compound & case & method & remark & W 4f7/2 core-electron binding energy (CEBE) from E$_{F}$ on a scale anchored to one measured line [eV] & W 4f7/2 core-level shift with respect to the substrate line [eV] \\
\hline
pristine tungsten (110) substrate & surface W atom (bonded to 10 W, and to W and Cl of the adsorbate; level with the adsorbate-free surface's top heavy atom; one of 2 alike) beside reacted WCl5 (split into Cl3W (on W) and 2 × Cl (on W)), surface concentration Γ = 0.88 nm⁻² & RPBE ΔSCF on r2SCAN+rVV10 geometries & its lab check passed, but had no case like this; other products may be lower & 31.18 & -0.21 \\